DFT results

A surface Cl atom (bonded to Si; 1.1 Å below the adsorbate-free surface's top heavy atom) beside intact adsorbed 1,3-dimethylimidazol-2-ylidene on silicon (100) surface in the 2×1 reconstruction with one chlorine atom bonded to each dimer atom (adsorbate coverage of 0.85 per nm²) was studied in r²SCAN on r²SCAN+rVV10 geometries (remark: a bond of the surface opens), where its Bader charge of Cl (ground state) equals -0.70 e and its Bader charge of Cl (with the core hole, counting its charge) equals -0.05 e.

A Cl atom (in Cl4Ta; bonded to Ta) of the adsorbed product of the step O-H* + TaCl5 → O-TaCl4* + HCl on (101) face of alpha-cristobalite SiO₂ carrying 4.9 hydroxyls per square nanometre as single silanols (adsorbate coverage of 0.61 per nm²) was studied in r²SCAN on r²SCAN+rVV10 geometries (remark: the product may have lower forms), where its Bader charge of Cl (ground state) equals -0.47 e, its Bader charge of Cl (with the core hole, counting its charge) equals 0.14 e and its adsorbate's gain of Bader electrons with the core hole (which overstates the charge transfer) equals 0.18.

A Cl atom (bonded to B, and to Hf of the surface; one of 2 alike) of intact adsorbed BCl3 on hydroxylated monoclinic HfO2(-111), with 2.3 terminal OH and 2.3 bridging OH per nm² (coverage 0.76 per nm²) was studied in r²SCAN on r²SCAN+rVV10 geometries (remark: a bond of the surface opens), where its Bader charge of Cl (ground state) equals -0.71 e, its Bader charge of Cl (with the core hole, counting its charge) equals 0.02 e, its adsorbate's gain of Bader electrons with the core hole (which overstates the charge transfer) equals 0.17 and its range of the initial-state Cl 2p3/2 shifts over the like atoms (highest less lowest) equals 0.30 eV.

Within r²SCAN on r²SCAN+rVV10 geometries, a Cl atom (in BCl2; bonded to B, and to Al of the surface; one of 2 alike) of reacted BCl3 (split into BCl2 (on Al and O) and Cl (on Al)) on bare α-Al2O3(0001) (coverage 0.73 per nm²) (remark: other products may be lower) is found to have a Bader charge of Cl (ground state) of -0.72 e, a Bader charge of Cl (with the core hole, counting its charge) of 0.01 e, an adsorbate's gain of Bader electrons with the core hole (which overstates the charge transfer) of 0.20 and a range of the initial-state Cl 2p3/2 shifts over the like atoms (highest less lowest) of 0.22 eV.

A Cl atom (bonded to 3 Mo of the surface; one of 3 alike) of reacted MoOCl4 (split into ClMoO (on Mo) and 3 × Cl (on Mo)) on clean Mo(110) surface (adsorbate coverage of 0.89 per nm²) was studied in r²SCAN on r²SCAN+rVV10 geometries (remark: other products may be lower), where its Bader charge of Cl (ground state) equals -0.64 e, its Bader charge of Cl (with the core hole, counting its charge) equals -0.11 e and its adsorbate's gain of Bader electrons with the core hole (which overstates the charge transfer) equals 0.54.

Within r²SCAN on r²SCAN+rVV10 geometries, a Cl atom (in AlCl3; bonded to Al, and to Ti of the surface; one of 3 alike) of reacted AlCl3 (inserted into a surface bond) on TiSi₂(001) (Strukturbericht C54, clean surface) (adsorbate coverage of 0.64 per nm²) (remark: the thin slab distorts; the surface is metastable, as it has a lower form; other products may be lower) is found to have a Bader charge of Cl (ground state) of -0.78 e, a Bader charge of Cl (with the core hole, counting its charge) of -0.09 e, an adsorbate's gain of Bader electrons with the core hole (which overstates the charge transfer) of 0.47 and a range of the initial-state Cl 2p3/2 shifts over the like atoms (highest less lowest) of 0.15 eV.

Within r²SCAN on r²SCAN+rVV10 geometries, a Cl atom (bonded to Hf; one of 4 alike) of intact adsorbed HfCl4 on a-Si₃N₄ with 4.3 NH₂/nm² and 4.3 NH/nm² (adsorbate coverage of 0.86 per nm²) (remark: one small patch, and a learned potential made the glass; the surface is metastable, as it has a lower form) is found to have a Bader charge of Cl (ground state) of -0.68 e, a Bader charge of Cl (with the core hole, counting its charge) of 0.03 e, an adsorbate's gain of Bader electrons with the core hole (which overstates the charge transfer) of 0.15 and a range of the initial-state Cl 2p3/2 shifts over the like atoms (highest less lowest) of 0.18 eV.

Within r²SCAN on r²SCAN+rVV10 geometries, a Cl atom (bonded to Ti, and to In of the surface) of intact adsorbed TiCl4 on a-InGaZnO₄ with OH coverage of 6.9 nm⁻² (adsorbate coverage of 0.86 per nm²) (remark: one small patch, and a learned potential made the glass; the surface is metastable, as it has a lower form; a bond of the surface opens) is found to have a Bader charge of Cl (ground state) of -0.63 e, a Bader charge of Cl (with the core hole, counting its charge) of 0.04 e and an adsorbate's gain of Bader electrons with the core hole (which overstates the charge transfer) of 0.23.